Q: What does G₀W₀@r2SCAN give for ScZr3N (Pm-3m)?
A: The lifetime of electrons at 2 eV by G0W0 is 3.7 fs, the inelastic mean free path of electrons at 2 eV by G0W0 is 1.2 nm, the inelastic mean free path of electrons at 5 eV by G0W0 is 0.4 nm, the lifetime of holes at 2 eV by G0W0 is 2.6 fs and the inelastic mean free path of holes at 2 eV by G0W0 is 1.0 nm.

Q: What does G₀W₀@r2SCAN give for Sc₃SeS₃ (Cc)?
A: The lifetime of electrons at 2 eV by G0W0 is 1.7 fs, the inelastic mean free path of electrons at 2 eV by G0W0 is 0.2 nm, the inelastic mean free path of electrons at 5 eV by G0W0 is 0.8 nm, the lifetime of holes at 2 eV by G0W0 is 20.1 fs and the inelastic mean free path of holes at 2 eV by G0W0 is 4.1 nm.